Simulation summary

With r2SCAN meta-GGA, we obtain for Rh4Ti2ZrAs4 in No. 6 an average QTAIM charge of Zr of 1.72 e, an average QTAIM charge of Ti of 1.46 e, an average QTAIM charge of Rh of -0.61 e and an average QTAIM charge of As of -0.55 e. Calculations on VIrAgO6 in No. 163 with HSE06 hybrid DFT yield a calculated smallest direct band-gap energy E_g,dir of 0.50 eV. Calculations on Si2HI in No. 4 with HSE06 hybrid DFT yield a calculated smallest direct band-gap energy E_g,dir of 1.84 eV, a calculated band gap with SOC of 1.79 eV and a calculated minimum direct band gap with spin-orbit coupling of 1.79 eV. Calculations on WZnSrBaO6 in No. 216 with r2SCAN meta-GGA yield a zz component of the Ba electric-field-gradient tensor in its principal axis system of 0.00 ×10²¹ V/m², a zz component of the Sr electric-field-gradient tensor in its principal axis system of 0.00 ×10²¹ V/m², a zz component of the Zn electric-field-gradient tensor in its principal axis system of 0.00 ×10²¹ V/m², a zz component of the W electric-field-gradient tensor in its principal axis system of 0.00 ×10²¹ V/m², a zz component of the O electric-field-gradient tensor in its principal axis system of 2.56 ×10²¹ V/m² and an electric field gradient asymmetry η at the oxygen nucleus of 0.34. Calculations on Ba4PCl5 in No. 71 with HSE06 hybrid DFT yield a calculated E_gap of 2.3 eV. With r2SCAN meta-GGA, we obtain for InNi4Ca2Ge3 in No. 115 a CIE 1976 lightness of 80, a redness (a*) of 0.00, a color parameter b* of 11 and a chroma (C*_ab) of 11. With r2SCAN meta-GGA, we obtain for La3Ir4Sn4 in I-43m a d ln M/d ln V of 0.33 and a bulk modulus (K) of 123 GPa. Calculations on AuSc3C in No. 221 with r2SCAN meta-GGA yield a Sc–C nearest-neighbor distance of 2.24 Å and a Sc–Au nearest-neighbor distance of 3.16 Å. Calculations on AuRh2La2 in No. 65 with r2SCAN meta-GGA yield a modulus of elasticity in shear of 16.7 GPa, a modulus of elasticity in tension of 46.8 GPa, a Poisson's coefficient ν of 0.40, a mass density of 9.73 g/cm^3, a bulk modulus (K) of 77.7 GPa and a Ranganathan–Ostoja-Starzewski anisotropy index of 2.5. Calculations on Co3YP2 in No. 12 with r2SCAN meta-GGA yield a spin polarisation P(E_F) of 28 %. With r2SCAN meta-GGA, we obtain for EuCO3F in No. 5 a m_e* along c of 18 m_e. With r2SCAN meta-GGA, we obtain for calcium sulphide in No. 194 a zz component of the Ca electric-field-gradient tensor in its principal axis system of -0.50 ×10²¹ V/m², an electric field gradient asymmetry η at the calcium nucleus of 0.00, a magnitude of the Ca quadrupole coupling constant of 0.494 MHz, a highest nuclear quadrupole resonance frequency of calcium of 0.106 MHz, a zz component of the S electric-field-gradient tensor in its principal axis system of 1.18 ×10²¹ V/m² and an electric field gradient asymmetry η at the sulfur nucleus of 0.00.